First-principles data

formula & space group & case & method & result \\
\hline
HfTiO4 & Pc & - & DFT (PBEsol) & a 4.840 Å; b-axis lattice constant 5.268 Å; cell length c 4.976 Å \\
ordered Cd$_{0.5}$Zn$_{0.5}$In$_2$O$_4$ & F$\bar{4}$3m & N$_{O}$ (next to 3 In and 1 Zn), doped with 6.25% nitrogen & DFT (r2SCAN) & a 9.102 Å; average distance from the dopant site to its 4 nearest neighbors 2.185 Å; relative variation of the volume per atom 0.347 % \\
WTi$_3$Si$_2$Ge$_2$ & Pm & Zn$_{Si}$ (next to 6 Si, 5 Ti and 1 W), 1 in every 8 substituted & DFT (r2SCAN) & a 4.922 Å; b-axis lattice constant 3.020 Å; cell length c 8.268 Å; average distance from the dopant site to its 12 nearest neighbors 2.771 Å; relative variation of the volume per atom 0.263 % \\
GeSi$_3$C$_3$Sn & P3m1 & Ga$_{Ge}$, 1 in every 4 substituted & DFT (PBE) & a 3.367 Å; cell length c 11.61 Å; average distance from the dopant site to its 4 nearest neighbors 2.324 Å; relative variation of the volume per atom -0.577 % \\
ordered RuGe$_{0.5}$Si$_{0.5}$ & P2$_1$ & - & DFT (PBEsol) & a 4.757 Å; b-axis lattice constant 4.764 Å; cell length c 4.771 Å; calculated density 9.302 g/cm^3; mean NN distance 2.416 Å; cell angle beta (conventional cell) 90.89 ° \\
InAl$_2$Sb$_2$As & P3m1 & Si$_{Sb}$ (next to 4 Al), 1 in every 8 substituted & DFT (PBEsol) & a 4.305 Å; cell length c 10.57 Å; average distance from the dopant site to its 4 nearest neighbors 2.460 Å; relative variation of the volume per atom -2.078 % \\
Sn2SiGe3 & P3m1 & In substituting for Sn (next to 3 Ge and 1 Si), 1 in 8 & DFT (r2SCAN) & a 4.184 Å; cell length c 10.36 Å; average distance from the dopant site to its 4 nearest neighbors 2.587 Å; relative variation of the volume per atom -0.212 % \\
NbMo$_3$S$_8$ & Pmm2 & - & r²SCAN+D3(BJ) & a 3.215 Å; b-axis lattice constant 12.16 Å; cell length c 5.570 Å \\
ordered Cd$_{0.5}$Zn$_{0.5}$S$_{0.5}$Se$_{0.5}$ & R3m & Al$_{Zn}$, 1 in every 7 substituted & DFT (PBE) & a 4.119 Å; cell length c 20.43 Å; average distance from the dopant site to its 4 nearest neighbors 2.385 Å; relative variation of the volume per atom 1.549 % \\
InGa$_2$Sb$_3$ & I$\bar{4}$m2 & - & DFT (r2SCAN) & a 4.443 Å; cell length c 18.80 Å; calculated density 5.543 g/cm^3; mean NN distance 2.697 Å; shortest interatomic distance d$_{min}$ 2.675 Å \\
K3BaSe2Cl & P4/mmm & S substituting for Cl, 1 in 4 & DFT (r2SCAN) & a 6.525 Å; cell length c 6.455 Å; average distance from the dopant site to its 6 nearest neighbors 3.122 Å; relative variation of the volume per atom -0.039 % \\
Ti3Pb & P63/mmc & Mg substituting for Pb, under +1.2% of biaxial strain in the (0001) plane, 16.7% Mg & DFT (PBEsol) & a 5.974 Å; cell length c 4.695 Å; average distance from the dopant site to its 12 nearest neighbors 2.941 Å; relative variation of the volume per atom -0.196 % \\